r2SCAN meta-GGA run on iron monoaluminide (Imma), (001)-oriented surface, film 12.2 angstroms in thickness finished: density of states within about 0.2 eV of the Fermi energy = 0.511 states/eV per atom, near-EF spin polarization = -32.92 %, maximum spin magnetic moment on a single atom = 2.765 μ_B
r²SCAN+SOC run on La2AuAl7 (P4mm), neutral missing gold atom, calculated in a cell of 40 atoms finished: density of states within about 0.4 eV of the Fermi energy = 0.344 states/eV per atom
HSE06 hybrid DFT run on monoclinic La2MnNiO6, (010)-oriented surface, film 5.4 angstroms in thickness finished: electron affinity = 4.11 eV
HSE06 hybrid DFT run on Ag4Al7 (C2/m) (remark: doubtful: it includes the strain energy of another functional's geometry) finished: enthalpy of formation = -0.03 eV/atom
r2SCAN meta-GGA run on Pd2Ni2Zn3 (R-3m) finished: enthalpy of formation = -0.31 eV/atom
r2SCAN meta-GGA run on HfTiNbSi6 (Cm) finished: cell length a = 25.66 Å, b lattice parameter = 3.213 Å, c-axis lattice parameter = 3.282 Å
DFT (PBEsol) run on RhCo2NiAl4 (R-3m), (10-10)-oriented surface, film 4.7 angstroms in thickness (remark: doubtful) finished: computed E_gap = 0.00 eV
DFT (PBEsol) run on Pt4Ag, (101) surface slab, parent-cubic {531} orientation, thickness of about 10 Å, with replacement of the outermost platinum by rhodium finished: work function = 4.90 eV
HISS+SOC run on ordered Sn0.125Si0.875C (Pmm2), germanium substituting for silicon (site 5 of 5), 7.14% Ge substitution finished: computed max. energy gap near EF = 2.347 eV, computed gap between the highest occupied and lowest unoccupied levels = 2.347 eV
DFT (PBEsol) run on Ba2WInO6 (Fm-3m), calcium substituting for barium, substitution level 1/8 finished: energy of substitution = 0.90 eV
HSE06 hybrid DFT run on SrZnF5 (C2/c), potassium substituting for strontium, substitution level 1/4 (remark: doubtful: it includes the strain energy of another functional's geometry) finished: energy of substitution = 7.57 eV
HISS run on Ca3In3Sn2 (Cmcm), (010)-oriented surface, film 11.6 angstroms in thickness (remark: doubtful: it includes the strain energy of another functional's geometry) finished: E_surf = 0.44 J m⁻²